Task: estimate the GGA-PBEsol result for YLuO3 (Pnma).
Answer: wavenumber of the lowest-lying optical phonon at the Brillouin zone centre (negative if imaginary) -53.43 cm⁻¹, mean clamped-ion dielectric constant 4.528 and zero-frequency electronic refractive index (directional average) 2.128